1. hydroxylated monoclinic ZrO2(-111), with 4.5 bridging OH per nm², surface Zr atom (bonded to 6 O, and to N of the adsorbate; 1.6 Å below the adsorbate-free surface's top heavy atom) beside intact adsorbed NH3, coverage 0.75 per nm²: PBEsol ΔSCF on r2SCAN+rVV10 geometries (remark: its lab check passed, but had no case like this; a bond of the surface opens; less sure for a transition metal in a compound) Zr 3d5/2 binding energy shift relative to the substrate peak -0.30 eV